1. NbTi$_{2}$Te$_{4}$ (No. 12), (001) plane strained biaxially by +0.75%: PBEsol+DMFT maximum dynamically screened moment of a d shell in the paramagnetic state 0.682 μ_B, max. instantaneous d moment 1.872 μ_B, quasiparticle mass renormalisation 1.642
2. ordered Ga$_{0.5}$Al$_{0.5}$Se (No. 187): LDA hole effective mass (harmonic mean over directions) 0.371 m_0
3. half-Heusler PtTiGe (No. 216): SCAN+rVV10 volume per atom 17 Å^3/atom
4. AlInZnZr (No. 47): r²SCAN volume per atom 18 Å^3/atom
5. Pt$_{3}$Zr (No. 139): PBEsol single-crystal elastic constant C13 193.4 GPa, single-crystal elastic constant C33 353.8 GPa, single-crystal elastic constant C44 124.6 GPa, Hill-averaged Poisson ratio 0.311, speed of sound (longitudinal, polycrystalline) 4.703 km s⁻¹, isotropic aggregate V$_{S}$ 2.464 km s⁻¹
6. ordered Ge$_{1.5}$Si$_{1.5}$C (No. 25), -3.6% axial strain in the [001] direction: PBEsol 589 nm reflectivity 37.89 %, RI at 589 nm 4.099, k at 589 nm 0.632, RI at 193 nm 1.245, k at 193 nm 2.894
7. NbTa$_{2}$SbO$_{10}$ (No. 6), (010) in-plane biaxial strain of +4.5%, no out-of-plane cell relaxation: PBE0@PBE theoretical bandgap energy 4.0 eV
8. CuAgO$_{2}$ (No. 14), +1.8% shear, axes [100] and [010]: MACE-MPA-0 (machine-learned potential) energy difference ΔE with respect to the unstrained lattice 0.438 meV/atom, shear stress component 0.627 GPa
9. Fe$_{17}$La$_{2}$ (No. 166), (0001) plane strained biaxially by +1%: r²SCAN density of states within about 0.4 eV of the Fermi energy 0.693 states/eV per atom, near-E$_{F}$ spin polarization -56.87 %, highest spin magnetic moment among all atomic sites 2.730 μ_B
10. CoAu5In2Bi2 (P3m1): WC (remark: doubtful: it includes the strain energy of another functional's geometry) formation enthalpy 0.0 eV atom⁻¹
11. Co5In2Ni (R3m), +1% biaxial strain in the (10-10) plane: r²SCAN magnetization M 1.2 μ_B/atom
12. VMnIrNi (Pmmm), on the lattice of VMnIrRh: LDA (remark: doubtful) magnetization M 0.4 μ_B/atom
13. post-perovskite alumina, pressurized to 4.5 GPa: HSE06 cell parameter a 2.636 Å, b lattice parameter 8.787 Å, cell parameter along the c axis 6.881 Å, mass density 4.249 g/cc, mean distance to the closest neighbouring atom 1.855 Å, shortest Al nearest-neighbour distance 1.854 Å; vs lab value: Al2O3 (corundum, R-3c) at ambient pressure: density = 3.9 g/cm³ (sapphire)
14. Cu$_{2}$LuMg (No. 63): PBEsol bulk elastic modulus 56 GPa
15. Rb3NbCO8 (Cm): r²SCAN (remark: doubtful) conduction-band effective mass 2.38 m_0
16. L12 PtNi3 (Pm-3m), spins alternating (111) planes: OFR2 volume per atom 12 Å^3/atom